First-principles data

At the r²SCAN level, tetragonal yttrium platinum copper phosphide Y₂Pt₄CuP₃ in P4̄m2, no. 115 shows a states at the Fermi level of 0.44 per eV per atom. At the r²SCAN level, orthorhombic lithium yttrium germanide Li₂Y₂Ge₃ in Cmcm, no. 63 shows a states at the Fermi level of 0.20 per eV per atom. According to r²SCAN, L12 Mg3In in Pm-3m has a states at the Fermi level of 0.37 per eV per atom. According to r²SCAN, tetragonal intermetallic Y₂Pd₅Au in I4/mmm, no. 139 has a states at the Fermi level of 0.18 per eV per atom. At the r²SCAN level, tetragonal intermetallic ScCuAg in P4/nmm, no. 129 shows a states at the Fermi level of 0.34 per eV per atom. At the r²SCAN level, HfMnAl2 in Cmcm shows a states at the Fermi level of 0.26 per eV per atom. According to r²SCAN+U+rVV10, K2TlCu2Cl6 in C2/m has a states at the Fermi level of 0.50 per eV per atom. At the r²SCAN level, Ba4InGa3 in Pmm2 shows a states at the Fermi level of 0.82 per eV per atom. At the r²SCAN level, orthorhombic intermetallic YMg₅Pt in Cmcm, no. 63 shows a states at the Fermi level of 0.41 per eV per atom. At the r²SCAN level, tetragonal intermetallic Zr₄CuAg in P4/mmm, no. 123 shows a states at the Fermi level of 0.55 per eV per atom. At the r²SCAN level, hexagonal rhodium gallium boride Rh₃GaB in P6₃/mmc, no. 194 shows a states at the Fermi level of 0.74 per eV per atom. At the r²SCAN level, tetragonal intermetallic NbRu₂Ir in P4/mmm, no. 123 shows a states at the Fermi level of 0.93 per eV per atom. According to r²SCAN, orthorhombic erbium iron germanide Er₃FeGe₃ in Cmcm, no. 63 has a states at the Fermi level of 0.53 per eV per atom. At the r²SCAN level, TiMn6Ge6 in P6/mmm shows a states at the Fermi level of 0.30 per eV per atom. According to r²SCAN, orthorhombic intermetallic BaLaPd₁₀ in Pmmm, no. 47 has a states at the Fermi level of 0.96 per eV per atom. At the r²SCAN level, monoclinic titanium vanadium sulfide TiV₂S₄ in C2/m, no. 12 shows a states at the Fermi level of 0.20 per eV per atom.